DFT (PBE) predicts that VPtP (space group Pnma) has a formation enthalpy of -0.55 eV atom⁻¹. r2SCAN meta-GGA gives YPdIn2 (space group Cmcm, orthorhombic) a theoretical density of 8.02 g/cc, an energy relative to competing phases of 8 meV per atom, a cohesion energy of 4.02 eV atom⁻¹ and a density of states at the Fermi energy of 0.39 per eV per atom. Experiment gives MnO (Fm-3m) a density of 5.4 g/cm³ (given as specific gravity). PBE0 gives wurtzite manganese(II) oxide a theoretical smallest direct gap of 2.72 eV and a theoretical density of 4.47 g/cc. HSE06 hybrid DFT gives TmBS3 (space group P63/m, hexagonal) (remark: 4f levels left out) a theoretical band gap of 2.97 eV. In the lab, Li2O (Fm-3m) shows a density of 2.01 g/cm³ (fluorite, X-ray). DFT (PBEsol) gives Li2O (space group Fm-3m) a theoretical density of 2.07 g/cc. Experimentally, Al6C3N2 (R-3m) has a density of 3.04 g/cm³. DFT (PBE) predicts that Al6C3N2 (space group R-3m, rhombohedral) has a theoretical density of 2.99 g/cc, an energy relative to competing phases of 91 meV per atom, a cohesion energy of 5.44 eV atom⁻¹ and a density of states at the Fermi energy of 0.08 per eV per atom. r2SCAN+rVV10 predicts that Na2Mn3O4 (space group C2/m) has an atomic volume of 13.0 Å³ per atom. r2SCAN+rVV10 gives BaIr2Si2 (space group P21/c, monoclinic) a formation enthalpy of -0.94 eV atom⁻¹.